Calculated properties

According to r²SCAN, PbPaF7 (P21/m) has an electron density of states mass of 22 m_e, an effective density of conduction states at 300 K of 2.6e+21 per cm³, a distance to the next conduction band of 0.00 eV, a hole mass of 1.2 m_e, a hole density of states mass of 1.3 m_e and an effective density of valence states at 300 K of 3.6e+19 per cm³.
At the r²SCAN level, CsSrVO4 (#11) shows an electron density of states mass of 4.1 m_e, an effective density of conduction states at 300 K of 2.1e+20 per cm³, a distance to the next conduction band of 0.02 eV, a hole mass of 16 m_e, a hole density of states mass of 18 m_e and an effective density of valence states at 300 K of 1.9e+21 per cm³.
At the r2SCAN+rVV10 level, Rb2KScI6 (Fm-3m) shows an electron density of states mass of 8.1 m_e, an effective density of conduction states at 300 K of 5.8e+20 per cm³, a distance to the next conduction band of 0.00 eV, a hole mass of 1.5 m_e, a hole density of states mass of 5.9 m_e and an effective density of valence states at 300 K of 3.6e+20 per cm³.
At the r²SCAN level, PbBeSiO4 (#8) shows an electron density of states mass of 2.0 m_e, an effective density of conduction states at 300 K of 7.2e+19 per cm³, a distance to the next conduction band of 1.99 eV, a hole mass of 1.6 m_e, a hole density of states mass of 7.2 m_e and an effective density of valence states at 300 K of 4.8e+20 per cm³.
At the r²SCAN level, CsPa(PO4)2 (#147) shows an electron density of states mass of 34 m_e, an effective density of conduction states at 300 K of 5e+21 per cm³, a distance to the next conduction band of 0.36 eV, a hole mass of 4.7 m_e, a hole density of states mass of 8.3 m_e and an effective density of valence states at 300 K of 5.9e+20 per cm³.
According to r2SCAN+rVV10, TlAg3HfTe4 (#215) has an electron density of states mass of 1.4 m_e, an effective density of conduction states at 300 K of 4.2e+19 per cm³, a distance to the next conduction band of 0.46 eV, a hole mass of 0.70 m_e, a hole density of states mass of 2.1 m_e and an effective density of valence states at 300 K of 7.8e+19 per cm³.
At the r2SCAN+U+rVV10 level, NaYCoCl6 (#163) shows an electron density of states mass of 23 m_e, an effective density of conduction states at 300 K of 2.7e+21 per cm³, a distance to the next conduction band of its spin of 0.71 eV, a hole mass of 18 m_e, a hole density of states mass of 18 m_e and an effective density of valence states at 300 K of 1.9e+21 per cm³.
According to r2SCAN+U, SrAg2FeF8 (#10) has an electron density of states mass of 6.0 m_e, an effective density of conduction states at 300 K of 3.7e+20 per cm³, a distance to the next conduction band of its spin of 2.08 eV, a hole mass of 11 m_e, a hole density of states mass of 12 m_e and an effective density of valence states at 300 K of 1e+21 per cm³.
According to r²SCAN, CsZnP3O9 (#146) has an electron density of states mass of 0.51 m_e, an effective density of conduction states at 300 K of 9.2e+18 per cm³, a distance to the next conduction band of 2.14 eV, a hole mass of 6.9 m_e, a hole density of states mass of 12 m_e and an effective density of valence states at 300 K of 1.1e+21 per cm³.
At the r²SCAN level, FrSb(AsO4)2 (P-3) shows an electron density of states mass of 0.64 m_e, an effective density of conduction states at 300 K of 1.3e+19 per cm³, a distance to the next conduction band of 2.15 eV, a hole mass of 4.8 m_e, a hole density of states mass of 17 m_e and an effective density of valence states at 300 K of 1.8e+21 per cm³.
At the r2SCAN+rVV10 level, VSbS3 (#62) shows an electron density of states mass of 2.4 m_e, an effective density of conduction states at 300 K of 9.2e+19 per cm³, a distance to the next conduction band of its spin of 0.00 eV, a distance to the conduction bottom of the other spin of 0.15 eV, a hole mass of 0.97 m_e and a hole density of states mass of 0.55 m_e.
At the r²SCAN level, CaGe2O5 (Pbam) shows an electron density of states mass of 0.33 m_e, an effective density of conduction states at 300 K of 4.8e+18 per cm³, a distance to the next conduction band of 2.06 eV, a hole mass of 6.4 m_e, a hole density of states mass of 13 m_e and an effective density of valence states at 300 K of 1.2e+21 per cm³.
At the r2SCAN+rVV10 level, K3Y3NpSe8 (#166) shows an electron density of states mass of 6.4 m_e, an effective density of conduction states at 300 K of 4e+20 per cm³, a distance to the next conduction band of its spin of 0.06 eV, a hole mass of 5.9 m_e, a hole density of states mass of 4.9 m_e and an effective density of valence states at 300 K of 2.7e+20 per cm³.
At the r2SCAN+rVV10 level, CeAuBr6 (#12) shows an electron density of states mass of 5.1 m_e, an effective density of conduction states at 300 K of 2.9e+20 per cm³, a distance to the next conduction band of its spin of 0.03 eV, a hole mass of 1.8 m_e, a hole density of states mass of 3.2 m_e and an effective density of valence states at 300 K of 1.5e+20 per cm³.
According to r²SCAN, Na2NpO3 (#12) has an electron density of states mass of 16 m_e, an effective density of conduction states at 300 K of 1.6e+21 per cm³, a distance to the next conduction band of its spin of 0.00 eV, a hole mass of 47 m_e, a hole density of states mass of 26 m_e and an effective density of valence states at 300 K of 3.4e+21 per cm³.
At the r2SCAN+U level, SrFeCmHfO6 (F-43m) shows an electron density of states mass of 45 m_e, an effective density of conduction states at 300 K of 7.7e+21 per cm³, a distance to the next conduction band of its spin of 0.00 eV, a hole mass of 1.6 m_e, a hole density of states mass of 4.6 m_e and an effective density of valence states at 300 K of 2.5e+20 per cm³.